CoCsS₂ (space group #71) by TASK → density of states within about 0.2 eV of the Fermi energy 0.230 states/eV per atom, spin polarization near the Fermi level 29.91 %, largest single-site spin moment (m_max) 2.627 μ_B